* Co5Pd (P-3m1), (10-10) facet, 6.6-Å-thick slab: r2SCAN magnetic moment 1.64 Bohr magnetons per atom
* Mg2CeSi2 (P4/mmm): SOGGA magnetic moment 0.09 Bohr magnetons per atom
* Zr3Co2Au (P4/mmm): TM magnetic moment 0.38 Bohr magnetons per atom
* MgMn2Rh3 (P4/mmm), (110) facet, 8.5-Å-thick slab: r²SCAN+rVV10 magnetic moment 1.48 Bohr magnetons per atom
* Co2Pt6Ni (Fmmm): PBEsol magnetic moment 0.76 Bohr magnetons per atom
* Sr2CoReO6 (P2_1/c): r²SCAN+rVV10 (remark: not the ground state) magnetic moment 0.20 Bohr magnetons per atom
* Ti2RuFe2IrZnGa (I212121): OFR2 magnetic moment 0.21 Bohr magnetons per atom
* CoPt2 (I4/mmm), (110) facet, 3.8-Å-thick slab: PBEsol magnetic moment 0.95 Bohr magnetons per atom
* wolframite-type nickel molybdate (P2/c): r2SCAN (remark: not the ground state) magnetic moment 0.33 Bohr magnetons per atom
* SrV2MoO8 (C2/m): r2SCAN magnetic moment 0.17 Bohr magnetons per atom
* Cr2Rh3Pt4 (C2/m), (001) surface, 15.3 Å film: r2SCAN (remark: not the ground state; doubtful) magnetic moment 0.34 Bohr magnetons per atom
* Ti4RuCoCu2 (P4mm), (110) surface, 8.6 Å film: PBEsol magnetic moment 0.05 Bohr magnetons per atom